Calculated properties

| formula | method | remark | E_c − E_F at the interface [eV] | E_F − E_v at the interface [eV] |
|---|---|---|---|---|
| monoclinic Lu2SiO5(11-1) with a D03 LaMg3(111) overlayer | r2SCAN+rVV10 with HSE06 band edges | this method failed a lab check: a barrier's change between two metals on one substrate | 1.16 | 5.36 |